First-principles data

AcMo2O7F (space group P2/c) was studied in r²SCAN, where its field gradient Vzz (Ac) equals 14.6 ×10²¹ V/m², its field gradient's asymmetry (Ac) equals 0.67, its field gradient Vzz (Mo) equals 11.9 ×10²¹ V/m², its field gradient's asymmetry (Mo) equals 0.26, its quadrupole coupling size (Mo) equals 6.33 MHz and its highest NQR line (Mo) equals 1.87 MHz.
Within r²SCAN, Sc3YP4 (space group Cmmm) is found to have a field gradient Vzz (Y) of -0.24 ×10²¹ V/m² and a field gradient's asymmetry (Y) of 0.84.
Within r2SCAN+rVV10, Na3LiU2Te6 (space group C2/m) is found to have a field gradient Vzz (Li) of 0.007 ×10²¹ V/m², a field gradient's asymmetry (Li) of 0.46, a quadrupole coupling size (Li) of 0.0072 MHz and a highest NQR line (Li) of 0.0037 MHz.
BeRb2F4 (space group Pnma) was studied in r²SCAN, where its field gradient Vzz (Be) equals 0.048 ×10²¹ V/m², its field gradient's asymmetry (Be) equals 0.98, its quadrupole coupling size (Be) equals 0.062 MHz and its highest NQR line (Be) equals 0.035 MHz.
Cs2SCl4 (space group I4/mmm) was studied in r2SCAN+rVV10, where its field gradient Vzz (Cs) equals -5.16 ×10²¹ V/m², its field gradient's asymmetry (Cs) equals 0.00, its quadrupole coupling size (Cs) equals 0.428 MHz, its highest NQR line (Cs) equals 0.092 MHz, its field gradient Vzz (S) equals -49.3 ×10²¹ V/m² and its field gradient's asymmetry (S) equals 0.00.
Within r²SCAN, Y2Mg2Cu (space group Ibam) is found to have a field gradient Vzz (Y) of -4.15 ×10²¹ V/m², a field gradient's asymmetry (Y) of 0.44, a field gradient Vzz (Mg) of 0.68 ×10²¹ V/m², a field gradient's asymmetry (Mg) of 0.47, a quadrupole coupling size (Mg) of 3.29 MHz and a highest NQR line (Mg) of 0.948 MHz.
ScCs2Te3O12 (space group R-3m) was studied in r²SCAN, where its field gradient Vzz (Cs) equals -0.77 ×10²¹ V/m², its field gradient's asymmetry (Cs) equals 0.00, its quadrupole coupling size (Cs) equals 0.064 MHz, its highest NQR line (Cs) equals 0.014 MHz, its field gradient Vzz (Sc) equals -1.51 ×10²¹ V/m² and its field gradient's asymmetry (Sc) equals 0.00.
Within r²SCAN, VAgOF4 (space group P21/c) is found to have a field gradient Vzz (O) of -1.21 ×10²¹ V/m², a field gradient's asymmetry (O) of 0.39, a quadrupole coupling size (O) of 0.749 MHz and a highest NQR line (O) of 0.219 MHz.
Within r²SCAN, Mg2GeSiN4 (space group Pmn21) is found to have a field gradient Vzz (Mg) of -1.55 ×10²¹ V/m², a field gradient's asymmetry (Mg) of 0.29, a quadrupole coupling size (Mg) of 7.45 MHz, a highest NQR line (Mg) of 2.20 MHz, a field gradient Vzz (Ge) of -3.62 ×10²¹ V/m² and a field gradient's asymmetry (Ge) of 0.66.
Al3AgSr3Ge2 (space group P-62m) was studied in r²SCAN, where its field gradient Vzz (Sr) equals 2.27 ×10²¹ V/m², its field gradient's asymmetry (Sr) equals 0.01, its quadrupole coupling size (Sr) equals 16.8 MHz, its highest NQR line (Sr) equals 2.79 MHz, its field gradient Vzz (Ag) equals -2.15 ×10²¹ V/m² and its field gradient's asymmetry (Ag) equals 0.00.
CH6LiN5O5 (space group P21/c) was studied in r2SCAN+rVV10, where its field gradient Vzz (Li) equals 0.079 ×10²¹ V/m², its field gradient's asymmetry (Li) equals 0.36, its quadrupole coupling size (Li) equals 0.077 MHz, its highest NQR line (Li) equals 0.039 MHz, its field gradient Vzz (C) equals 1.41 ×10²¹ V/m² and its field gradient's asymmetry (C) equals 0.26.
TaHSeS (space group R3m) was studied in r2SCAN+rVV10, where its field gradient Vzz (Ta) equals -7.90 ×10²¹ V/m², its field gradient's asymmetry (Ta) equals 0.00, its quadrupole coupling size (Ta) equals 605 MHz, its highest NQR line (Ta) equals 130 MHz, its field gradient Vzz (H) equals -0.86 ×10²¹ V/m² and its field gradient's asymmetry (H) equals 0.00.
Within r²SCAN, FeSrOS (space group P21/m) is found to have a field gradient Vzz (O) of -3.45 ×10²¹ V/m², a field gradient's asymmetry (O) of 0.72, a quadrupole coupling size (O) of 2.14 MHz, a highest NQR line (O) of 0.592 MHz, a field gradient Vzz (S) of 4.39 ×10²¹ V/m² and a field gradient's asymmetry (S) of 0.32.
Within r²SCAN, TaCu5Zn4 (space group P4/mmm) is found to have a field gradient Vzz (Ta) of 14.1 ×10²¹ V/m², a field gradient's asymmetry (Ta) of 0.00, a quadrupole coupling size (Ta) of 1083 MHz and a highest NQR line (Ta) of 232 MHz.
Within r²SCAN, Au2Pd8P (space group Immm) is found to have a field gradient Vzz (P) of 7.53 ×10²¹ V/m² and a field gradient's asymmetry (P) of 0.18.
NpDy3Rb3S8 (space group R-3m) was studied in r2SCAN+rVV10, where its field gradient Vzz (Rb) equals -6.21 ×10²¹ V/m², its field gradient's asymmetry (Rb) equals 0.47, its quadrupole coupling size (Rb) equals 20.0 MHz and its highest NQR line (Rb) equals 10.4 MHz.
Within r²SCAN, Al3RhSc3Si2 (space group P-62m) is found to have a field gradient Vzz (Al) of -2.30 ×10²¹ V/m², a field gradient's asymmetry (Al) of 0.57, a quadrupole coupling size (Al) of 8.16 MHz, a highest NQR line (Al) of 2.32 MHz, a field gradient Vzz (Si) of -2.04 ×10²¹ V/m² and a field gradient's asymmetry (Si) of 0.00.
HgRa2O2Br2 (space group C2/m) was studied in r2SCAN+rVV10, where its field gradient Vzz (Ra) equals 21.4 ×10²¹ V/m², its field gradient's asymmetry (Ra) equals 0.35, its field gradient Vzz (O) equals 13.0 ×10²¹ V/m², its field gradient's asymmetry (O) equals 0.00, its quadrupole coupling size (O) equals 8.06 MHz and its highest NQR line (O) equals 2.42 MHz.
C12H14N2O8S2 (space group P21/c) was studied in r2SCAN+rVV10, where its field gradient Vzz (N) equals -2.05 ×10²¹ V/m², its field gradient's asymmetry (N) equals 0.10, its quadrupole coupling size (N) equals 1.01 MHz, its highest NQR line (N) equals 0.786 MHz, its field gradient Vzz (S) equals 7.77 ×10²¹ V/m² and its field gradient's asymmetry (S) equals 0.04.
Within r²SCAN, NaInW2O8 (space group P2/c) is found to have a field gradient Vzz (Na) of -0.64 ×10²¹ V/m², a field gradient's asymmetry (Na) of 0.11, a quadrupole coupling size (Na) of 1.62 MHz, a highest NQR line (Na) of 0.811 MHz, a field gradient Vzz (In) of -5.51 ×10²¹ V/m² and a field gradient's asymmetry (In) of 0.96.
IrRhRbSb2 (space group I-4m2) was studied in r2SCAN+rVV10, where its field gradient Vzz (Sb) equals -9.96 ×10²¹ V/m², its field gradient's asymmetry (Sb) equals 0.12, its quadrupole coupling size (Sb) equals 131 MHz and its highest NQR line (Sb) equals 39.1 MHz.
Within r2SCAN+rVV10, CrPTeS3 (space group C2/m) is found to have a field gradient Vzz (Cr) of -2.83 ×10²¹ V/m², a field gradient's asymmetry (Cr) of 0.15, a quadrupole coupling size (Cr) of 10.3 MHz, a highest NQR line (Cr) of 5.16 MHz, a field gradient Vzz (P) of 2.06 ×10²¹ V/m² and a field gradient's asymmetry (P) of 0.49.
Within r²SCAN, NaAc2TaO6 (space group P21/c) is found to have a field gradient Vzz (Ta) of 4.76 ×10²¹ V/m², a field gradient's asymmetry (Ta) of 0.69, a quadrupole coupling size (Ta) of 365 MHz and a highest NQR line (Ta) of 74.2 MHz.
VCaBaF7 (space group P21/c) was studied in r2SCAN+U, where its field gradient Vzz (Ba) equals 6.95 ×10²¹ V/m², its field gradient's asymmetry (Ba) equals 0.37, its quadrupole coupling size (Ba) equals 39.7 MHz, its highest NQR line (Ba) equals 20.3 MHz, its field gradient Vzz (Ca) equals 2.52 ×10²¹ V/m² and its field gradient's asymmetry (Ca) equals 0.37.
Within r2SCAN+rVV10, Ta2WS6 (space group C2/m) is found to have a field gradient Vzz (Ta) of -13.8 ×10²¹ V/m², a field gradient's asymmetry (Ta) of 0.26, a quadrupole coupling size (Ta) of 1058 MHz, a highest NQR line (Ta) of 225 MHz, a field gradient Vzz (W) of -19.7 ×10²¹ V/m² and a field gradient's asymmetry (W) of 0.39.
Ga3Y3Si (space group Imm2) was studied in r²SCAN, where its field gradient Vzz (Si) equals -1.73 ×10²¹ V/m² and its field gradient's asymmetry (Si) equals 0.48.
MgWO6Te (space group R3) was studied in r2SCAN+rVV10, where its field gradient Vzz (Te) equals -40.5 ×10²¹ V/m² and its field gradient's asymmetry (Te) equals 0.00.
BaSrAs6 (space group Cm) was studied in r2SCAN+rVV10, where its field gradient Vzz (Ba) equals 4.51 ×10²¹ V/m², its field gradient's asymmetry (Ba) equals 0.98, its quadrupole coupling size (Ba) equals 25.7 MHz, its highest NQR line (Ba) equals 14.8 MHz, its field gradient Vzz (Sr) equals 2.45 ×10²¹ V/m² and its field gradient's asymmetry (Sr) equals 0.74.
Within r²SCAN, LiU2PuS4 (space group P2/m) is found to have a field gradient Vzz (Li) of 0.02 ×10²¹ V/m².
AlGaAg2O4 (space group P-3m1) was studied in r²SCAN, where its field gradient Vzz (Ag) equals -17.4 ×10²¹ V/m², its field gradient's asymmetry (Ag) equals 0.00, its field gradient Vzz (Ga) equals 2.40 ×10²¹ V/m², its field gradient's asymmetry (Ga) equals 0.00, its quadrupole coupling size (Ga) equals 9.94 MHz and its highest NQR line (Ga) equals 4.97 MHz.
Within r²SCAN, Ti5B2Bi (space group I4/mcm) is found to have a field gradient Vzz (B) of 0.41 ×10²¹ V/m², a field gradient's asymmetry (B) of 0.07, a quadrupole coupling size (B) of 0.405 MHz, a highest NQR line (B) of 0.203 MHz, a field gradient Vzz (Bi) of 22.2 ×10²¹ V/m² and a field gradient's asymmetry (Bi) of 0.00.
Within r2SCAN+U, IrFeKO6 (space group C2) is found to have a field gradient Vzz (K) of -1.36 ×10²¹ V/m², a field gradient's asymmetry (K) of 0.34, a quadrupole coupling size (K) of 1.98 MHz, a highest NQR line (K) of 1.01 MHz, a field gradient Vzz (Fe) of 5.50 ×10²¹ V/m² and a field gradient's asymmetry (Fe) of 0.40.